crystal	space group	case	theory	remark	result
wurtzite GaN	P63mc	Pd on Ga's site, charge -1, spin 1, about Cs symmetry, nucleus: Ga with 4 N at 1.91 to 1.97 Å, 3.2 Å from the atom with the most spin, mean of 2 alike	r²SCAN on HSE06 geometries	the isotropic part lacks core polarization; in a test radical the isotropic part was over 25% off the all-electron value	gallium-69 contact hyperfine constant -16.9 MHz; axial hyperfine coupling constant b of ⁶⁹Ga (with A∥ = a + 2b) -0.57 MHz
amorphous indium zinc oxide with an atomic In:Zn ratio of 2:1	-	O atom (bonded to 3 In at 2.05 to 2.12 Å), non-defective cell, melt-quench realization 3	r²SCAN	such values missed their lab check; a learned potential made the glass	¹⁷O quadrupolar coupling constant C_Q 3.89 MHz; asymmetry parameter η of the electric field gradient tensor 0.85